Simulation summary

Calculations on Si9Sn in I-4 (lattice fixed to that of GeSi9) with GFN1-xTB (tight binding) yield a lowest optical-branch frequency at the BZ center (negative for an imaginary mode) of 95.79 cm⁻¹.
With r2SCAN meta-GGA, we obtain for Al3Ni2 in Immm (-2% biaxial strain in the (100) plane) (remark: without LO-TO splitting) a highest Γ-point phonon frequency of 404 cm⁻¹.
With r2SCAN meta-GGA, we obtain for CuIr7 in Fm-3m (lattice fixed to that of Pt7Cu) a mean nearest-neighbour (NN) spacing of 2.760 angstrom and a ⟨d⟩ from the Ir site to its 12 NNs of 2.760 angstrom.
With SCAN, we obtain for Br2Cl3Cs2ISn2 in Amm2 (remark: doubtful: it includes the strain energy of another functional's geometry) an energy of mixing ΔE_mix (reference states: Cs2Sn2Cl5I and Cs2Sn2Br5I, both in space group Amm2) of -4.028 meV per atom.
Calculations on TaIr5 in C2/m (on the lattice of TaPt5) with DFT (PBEsol) (remark: without LO-TO splitting) yield a highest Γ-point phonon frequency of 156 cm⁻¹.
With HSE06 hybrid DFT, we obtain for In2S2Se2Zn in P1 a lowest optical-branch frequency at the BZ center (negative for an imaginary mode) of 75.10 cm⁻¹.
Calculations on Hf2S3Se3Ti in P1 (P = 6 GPa) with TASK yield a calculated energy band gap of 0.3 eV.
With r2SCAN meta-GGA, we obtain for Ca3Cl3P in Pm-3m a Voigt-Reuss-Hill Poisson ratio ν_VRH of 0.222, a polycrystalline longitudinal sound velocity of 5.997 km s⁻¹, a transverse wave speed cT in a polycrystalline solid of 3.587 km s⁻¹ and a Debye temperature from elastic wave velocities of 397.5 K.
With MACE-MPA-0 (machine-learned potential), we obtain for CoGaNi2 in P4/mmm a VRH shear modulus G of 75.00 GPa, a Hill-averaged Young's modulus of 195.9 GPa, an elastic stiffness c11 of 208.9 GPa, an elastic stiffness c12 of 144.8 GPa, an elastic stiffness c13 of 139.1 GPa and an elastic stiffness c33 of 255.5 GPa.
Calculations on In2NP in P3m1 (biaxial ε∥ = +1.5%, (0001) plane) with DFT (PBEsol) (remark: without LO-TO splitting) yield a highest Γ-point phonon frequency of 523 cm⁻¹.
Calculations on Rb4Br3I in Cmmm with r²SCAN+SOC yield an average electron effective mass of 0.38 m_e.
With DFT (PBEsol), we obtain for HKS in P21/m (biaxial ε∥ = +1.2%, (001) plane) (remark: without LO-TO splitting) a highest Γ-point phonon frequency of 2554 cm⁻¹.
Calculations on LiC2O2 in C2/m (+1% biaxial strain in the (010) plane) with DFT (PBEsol) (remark: without LO-TO splitting) yield a highest Γ-point phonon frequency of 1825 cm⁻¹.
Calculations on SrThBr6 in R-3 (on the lattice of SrThCl6) with DFT (PBEsol) yield a lowest optical-branch frequency at the BZ center (negative for an imaginary mode) of 25.06 cm⁻¹.
With DFT (PBEsol), we obtain for As3Bi2GaIn4 in R3m (lattice fixed to that of GaIn4As3Sb2) (remark: without LO-TO splitting) a highest Γ-point phonon frequency of 246 cm⁻¹.
With HSE06 hybrid DFT, we obtain for Lu2ZnIn in P4/mmm a density of states N(E) averaged over approximately EF ± 0.4 eV of 0.472 states/eV per atom.